DFT results

## Nb4CoNi5Al2 (Amm2)
HSE results
calculated band gap: 0.00 eV

## (110) V3AsN surface (Cmcm), 5.9 Å slab
HSE results
calculated band gap: 0.00 eV
observed: bulk V3AsN (filled Re3B type, Cmcm): band gap = 0 eV (a metal, no gap)

## TiSiC2 (P-4m2)
MS-PBEl results
calculated band gap: 0.46 eV

## LaInZnTe2Se (Pm)
HSE results
calculated band gap: 1.14 eV

## (100) RhGa3 surface (P42/mnm), 16.2 Å slab
r2SCAN+SOC results
calculated band gap: 0.00 eV

## TiCl2 (Fmm2), sheet, 2 layers
HSE06+D3 results
calculated band gap: 1.39 eV

## (11-20) RhCu3Al6 surface (P3m1), 6.2 Å slab
r2SCAN+D3(BJ) results
calculated band gap: 0.00 eV

## Ni2Al5, (001) film, about 10 Å thick, with In for the outermost Al
HSE results
calculated band gap: 0.00 eV

## HfRuNiSi2 (I-4m2), (100) surface, 3.8 Å film
TM results
calculated band gap: 0.00 eV

## (11-20) Ga5NP3As surface (R3m), 3.8 Å slab
HISS results
calculated band gap: 3.21 eV

## AgInSn (R3m), (11-20) surface, 8.4 Å film
HSE12s results
calculated band gap: 0.00 eV

## (10-10) BaZn surface (P63/mmc), 12.0 Å slab
r²SCAN results
calculated band gap: 0.00 eV

## (100) KLiZnO2 surface (C2/m), 9.3 Å slab
OFR2 results
calculated band gap: 1.71 eV

## HfFeAuSi2 (I-4m2)
PBEsol+DMFT results
calculated band gap: 0.00 eV

## Cr2O3, (010) surface slab, approx. thickness 8 Å, Al instead of the outermost Cr
PBEsol+DMFT results
calculated band gap: 2.17 eV

## (110) WPd4Au surface (Pmmm), 6.8 Å slab
HSE results
calculated band gap: 0.00 eV